Computed values

optB88-vdW//rev-vdW-DF2 run on dissociation of adsorbed cyclo[CH2CH2CH2CH2CHCH] into cyclo[CH2CH2CH2CHCHCH]* and H* on Ru(10-15) (remark: not checked against measurements) finished: reaction energy for separately adsorbed reactants and products = -0.63 eV
optB88-vdW//r²SCAN+rVV10 run on a-SiO2 (4.1 OH/nm²), reaction OH* + Si(nBu)(OH)3 → C4H11O3Si* + H2O (Si(nBu)(OH)3 = butyltrihydroxysilane), in-plane cell area 1.45 nm² (remark: not checked against measurements; one patch of a glass that a learned potential made; the reference surface relaxed to a lower form; the slab has a lower form) finished: E(adsorbed products) − E(separated reactants) = -0.95 eV, reaction energy from the separated reactants to the separated products = -0.68 eV, desorption energy of the gaseous by-product = 0.27 eV
optB88-vdW//rev-vdW-DF2 run on reaction Rh(EtCp)(cod)* → Rh(cyclo[CH2CH2CHCHCH2CHCHCH])(EtCp)* + H* on Rh(111), cod: 1,5-cyclooctadiene (remark: this method puts whole depositions too far uphill) finished: reaction energy for separately adsorbed reactants and products = -1.59 eV
RPBE//rev-vdW-DF2 run on Mo(CH2CHCH2)* + O* -> Mo(CH2CHCH)* + OH* on Mo (110) (remark: this method puts whole depositions too far uphill) finished: reaction energy for separately adsorbed reactants and products = 0.86 eV